Calculated properties

compound & symmetry & functional & result \\
\hline
LaAuSe2 & Pbcm & r²SCAN & net magnetization 0.00 Bohr magnetons per atom \\
RbGeBr3 & R3m & r²SCAN & electronic contribution to the dielectric constant from r2SCAN 5.54 \\